Calculated properties

r2SCAN gives Ca2LaAg3 (space group P4/mmm) a bare Drude plasma energy of 4.52 eV, a minimum principal-axis bare plasma energy ħω_p,min of 3.90 eV, a lowest-energy plasmon of 10.26 eV, a plasmonic FOM (−Re ε/Im ε) at 633 nm of 0.61, a total solar absorptance of an opaque surface of 34 % and a light transmittance τv of a 10 nm layer of 43 %.